Computed values

According to r2SCAN, As solute in (001)-oriented Si (−1.5% strain) in contact with Sb at Δμ = −0.1 eV has a γ_surf of 0.416 J/m², a clearing potential Δμ_clear of -1.04 eV, an avg. surface stress of -0.496 N/m, a distance in Δμ to the closest phase boundary of 0.94 eV and an energy of the segregated relative to the unsegregated state of -0.809 eV.